DFT results

Y₂RhPt (space group P4/mmm, no. 123); r²SCAN; mean Bader basin volume (Y): 14.4 Å³; mean Bader basin volume (Rh): 25.8 Å³; mean Bader basin volume (Pt): 27.4 Å³